With r2SCAN+rVV10, we obtain for Ti3GeC2(10-10) surface (space group #194) a surface energy per unit area of 2.29 J/m². With r2SCAN, we obtain for CoNiAs2 (space group P-3m1) a max. atomic moment of 0.42 Bohr magnetons and a magnetic energy difference ΔE = E_other − E_FM (lowest-energy other order) of -4.2 meV per magnetic atom. Calculations on Pd5B2 (space group #15) with r2SCAN yield a shear modulus of 55 GPa and a Young's modulus of elasticity of 151 GPa. Calculations on the (0001) surface of SrSn2P2 (space group R-3m) with the study of adsorption in HSE06+D4 (starting from r2SCAN's structures) (remark: at this coverage) yield a ΔE_ads of H (HSE06-D4) of 1.09 eV. With r2SCAN, we obtain for LaNi2Rh3(11-22) surface (space group #191) (treated as non-magnetic) a surface energy per unit area of 2.10 J/m². With r2SCAN, we obtain for the (11-20) surface of ZnGa4As4S (space group R3m) a r2SCAN energy change on adsorption of CH4 without dissociation of -0.09 eV. With HSE06, we obtain for a neutral O vacancy in Li2GeO3 (space group #36) a total magnetic moment change ΔM upon vacancy formation of 0.00 Bohr magnetons. Calculations on CuZn3InS5 (space group P1) with an optimally tuned hybrid (PBE-based, with a spin-orbit correction) yield a calculated optimally tuned hybrid-functional separation between the lowest direct gap and the fundamental gap of 0.00 eV. With r2SCAN+rVV10, we obtain for BaThTe4 (space group #12) a D_calc of 6.89 g/cc, an energy relative to competing phases of 9 meV per atom, a cohesive energy of 4.58 eV atom⁻¹ and a N(E_F) of 0.09 per eV per atom. With a search for surface states (r2SCAN+rVV10), we obtain for La2S3 (space group #62) a calculated extension of empty surface states into the gap from the conduction band edge of 0.00 eV, a calculated extent of occupied surface states into the band gap of 0.00 eV and a calculated total in-gap energy width of surface states of 0.00 eV. Calculations on elpasolite Cs2NaScF6(111) surface with r2SCAN+rVV10 (remark: about 1.7 eV more on a face of like energy) yield an electron affinity (semilocal DFT) of -0.73 eV and a semilocal IP of 6.95 eV. With r2SCAN+rVV10, we obtain for Ba4P2O(131) surface (space group #64) a surface energy per unit area of 0.64 J/m².